Simulation summary

SrTaO2Se (P4/mmm) by PET-OMat-S (machine-learned potential) (remark: without LO-TO splitting) -> highest-frequency Γ mode without LO–TO splitting 452 1/cm